compound  symmetry  system  theory  remark  result
the gas-phase dissociation CoCp(CO) → CoCp + CO  -  -  PBE0-D3(BJ)//ωB97X-D3(BJ)  not checked against measurements  bond dissociation energy at 0 K 2.10 eV
Al2O3  R-3c  corundum-type structure, in shear on (0001) along [-1100], other stresses relaxed  RPBE  not checked against measurements; in r2SCAN an instability sets in before the peak  engineering shear strain at the peak stress 21 %
clean Si(001)-2×1, with one Sb atom in the nearest like top site that isn't bonded to the site  -  reaction GeH4(g) → GeH3* + H* (dissociative adsorption) at the two atoms of one dimer (bare Si and bare Si), 2.36 nm² cell  r²SCAN+rVV10  -  zero-point correction to the activation barrier (from the adsorbed state) -0.02 eV; zero-point correction to the transition-state energy (relative to the separated reactants) 0.00 eV; zero-point correction to the adsorption energy before reaction 0.03 eV; zero-point correction to the reaction energy (from the separated reactants to the product) 0.06 eV
Zn(CH3)2 + SiCl2 → Zn(SiCl2CH3)(CH3) (insertion, gas phase)  -  -  PBE0-D3(BJ)//ωB97X-D3(BJ)  -  reaction enthalpy at 298 K -199.2 kJ/mol
the Σ11 (77-1)/(-5-57)[1-10] asymmetric tilt grain boundary in fcc Al  -  -  r2SCAN  this method missed its lab check  grain boundary energy 0.544 J/m²; excess volume per area 0.34 Å
Ti_5/Si(100)-p(2×2), clean, asymmetric dimers  -  lowest flat-lying form  r²SCAN+rVV10  an atom lies within the surface; the flat form isn't level  shortest Ti-Ti distance within the cluster 2.70 Å; shortest distance to a surface Si atom 2.42 Å; net Hirshfeld spin moment on the cluster 3.8 μB; adhesion energy against the free cluster frozen in this shape (positive if bound) 17.05 eV
the reaction Rh(Cp)* → Rh(cyclo[CCHCHCHCH])* + H* on Si-terminated MnP-type RhSi(011) (axes b < a < c)  -  -  r²SCAN+rVV10//rev-vdW-DF2  the same calculation in rev-vdW-DF2 missed its lab check; the barrier may be too low, as DFT didn't follow the whole path  activation barrier from the adsorbed reactant 1.82 eV
Ge  Fd-3m  Ge-site Tl at the (111) ESF, charge -1, relative to its site in the bulk  PBEsol on rescaled r²SCAN geometries (VASP)  not checked against measurements  site energy (1.2 Å from the fault's middle, in cubic stacking) 0.020 eV; site energy (2.0 Å from the fault's middle, in hexagonal stacking) -0.019 eV; site energy (4.5 Å from the fault's middle, in hexagonal stacking) -0.024 eV
gas-phase dissociation GeCl2(py)⁻ → GeCl(py)⁻ + Cl  -  py: pyridine  ωB97M-V//ωB97X-D3(BJ)  not checked against measurements; spin-contaminated  dissociation energy at 0 K 4.29 eV
amorphous SiO2 surface bearing 4.1 OH groups per nm²  -  reaction O-H* + CoCp2 → O-Co(C5H5)* + CpH (CoCp2 = bis(cyclopentadienyl)cobalt) at a full inhibitor layer of (dimethylamino)trimethylsilane (bound by SiMe3(NMe2) + H* → SiC3H9* + C2H7N; 2.8 per nm²), less one molecule per cell,, 1.45 nm² cell  HSE06-D3(BJ)//r²SCAN+rVV10  not checked against measurements; one patch of a glass that a learned potential made; the slab has a lower form  transition-state energy (relative to the separated reactants) 0.86 eV; activation barrier (from the adsorbed state) 1.63 eV; shift of the transition-state energy by the inhibitor (inhibited less uninhibited surface, each at its best site) 0.72 eV; reaction energy (from the separated reactants to the adsorbed products) 0.25 eV
gaseous AlH2Cl  -  name: chlorodihydridoaluminium  ωB97M-V//ωB97X-D3(BJ)  -  H 1s share of the orbital emptied by vertical ionization 48 %; Cl 3p share of the orbital emptied by vertical ionization 42 %; Al 3p share of the orbital emptied by vertical ionization 8 %; root-mean-square radius of the orbital emptied by vertical ionization 2.0 Å
model structure 2 for the SiO2-on-Si(001) system  -  Si atom (bonded to 2 O at 1.61 to 1.62 Å and 2 Si at 2.42 to 2.45 Å; 0.6 Å from the defect's centre; 1.3 Å into the Si from the interface) at a regular Si-Si bond with added Cl (charge -1; 1.1 Å into the Si from the interface) in a stack  HSE06 ΔSCF  atoms' shifts narrowly missed their lab check; one small model of the interface; the passivant doesn't stay bonded at the defect; the frozen core made Si's shifts 12% too large in test molecules  core-level Si 2p binding-energy shift (relative to the same atom without the defect) -0.42 eV
untwisted double-layer WSe2 with staggered AbA BcB stacking order  -  at -1% biaxial strain, sites lettered from the bottom, anions in capitals  optB86b-vdW  not checked against measurements; sensitive to the choice of valence shells  interlayer spacing between the facing atomic planes 3.215 Å
MoP  P-6m2  self-supporting film (orientation (10-10), thickness 1.12 nm), 8 atomic layers, unlike faces with the top one P-terminated, with 9.7 H atoms/nm² adsorbed in an ordered layer on the top face, 300 K, current along [1-210]  PBEsol + non-self-consistent spin-orbit coupling on rescaled r²SCAN geometries  not checked against measurements  ballistic conductance per width 7.43 G₀/nm; ballistic conductance per cross-sectional area 0.517 ×10¹⁵ S/m²; ratio to the bulk's ballistic conductance per area 0.824; ratio to the bulk's conductivity (at the same constant relaxation time) 0.571; ratio to the clean film's ballistic conductance (along the same crystal direction) 0.926
amorphous oxide with a metal composition of In:Ga:Zn = 10:1:1  -  In atom (bonded to 5 O; 2.79 Å from the defect) at an O vacancy holding one H (charge +1; as H on metal; the missing O was bonded to 3 In; nearest metals In at 1.9 Å, In at 2.2 Å, In at 2.8 Å, In at 3.3 Å and In at 3.6 Å)  LAK on r²SCAN geometries  such values missed their lab check, which had only other elements; a learned potential made the glass  quadrupole coupling C_Q of ¹¹⁵In 310 MHz
Co/Si-terminated CoSi(100) with one Si atom in the outermost plane replaced by Br  -  Br relaxes off the site  rev-vdW-DF2  this method missed its lab check on pure metals  segregation energy (from the like site 4.4 Å deep, negative if this site is favored) -5.01 eV
initially bare NiAl(110), after adsorbing 1.1 Cl per nm²  -  reaction 1/2 Cl2(g) → Cl(surface), 0.92 nm² cell  RPBE//r²SCAN+rVV10  r2SCAN+rVV10 missed its lab check  mean reaction energy (from zero up to this coverage) -1.40 eV
reaction TiH(N(CH3)2)2Cl* + H* → Ti(N(CH3)2)2Cl* + H2* on Al-terminated Al3Ti(110)  -  -  rev-vdW-DF2  this method puts whole depositions too far uphill  reaction energy (each species adsorbed separately) 0.52 eV
α-AlF3  R-3c  interstitial Cr  DD-RSH-CAM  a lower state may be missing; a further charge may be stable; the carriers may be the host's own; a charge may not be stable; the guest may have taken a host atom's site; this method missed its lab check  highest stable charge 5 e
short-circuited Ta(110)/wurtzite GaN(0001)/Ta(110) capacitor  -  8 cation planes thick, bcc Ta strained to fit the film, single domain  r²SCAN+rVV10  not checked against measurements; an interface reacted; carriers spilled into the film in r2SCAN+rVV10, so barriers and fields reflect a pinned band edge, not the interface  out-of-plane electric field in the film (negative if it opposes the polarization) 8.0 MV/cm
isolated Pd atom on defective free-standing ML 1T-TiS2 (one V_S, upper S sublayer)  -  at the transition state for passing through  r²SCAN+rVV10  -  height above the sheet's mid-plane -0.15 Å; Bader charge of Pd -0.15 e; Hirshfeld moment of Pd 0.01 μB; net spin moment 1.99 μB; shortest Pd-S distance 2.39 Å; shortest Pd-Ti distance 2.45 Å
aqueous cleavage of the Si-C bond of Si(OH)3-CH=CH2 (a cluster model of a low-k film, as made or after a plasma) by OH⁻  -  3 further explicit waters, etchant at 1 mol/L, associative path  ωB97M-V/SMD//B3LYP-D4  this method missed its lab check  Gibbs energy of the reactant complex relative to the separated reactants (25 °C) -7.5 kJ/mol; Gibbs energy of the first transition state relative to the separated reactants (Si-O forms, 25 °C) 47.7 kJ/mol; Gibbs energy of the intermediate relative to the separated reactants (adduct, 25 °C) 27.1 kJ/mol; Gibbs energy of the second transition state relative to the separated reactants (Si-C breaks and H transfer, 25 °C) 99.2 kJ/mol; Gibbs energy of the product complex relative to the separated reactants (25 °C) -99.7 kJ/mol
an antiparallel bilayer of ZrSe2 in AbC CbA stacking  -  at -4% biaxial strain, sites lettered from the bottom, anions in capitals  r²SCAN+rVV10  not checked against measurements  energy relative to AbC AcB stacking 68.53 meV per unit cell; interlayer spacing between the facing atomic planes 3.654 Å
single Cu adatom on Ru(0001) with Pd in a quarter of its top layer  -  -  r²SCAN+rVV10  the added element's arrangement is assumed  distance to the nearest Ru atom (at its lowest site) 2.50 Å; height above the clean surface's outermost atom (at its lowest site) 1.73 Å; Bader charge (at its lowest site) 0.07 e; magnitude of its Hirshfeld spin moment (at its lowest site) 0.00 μB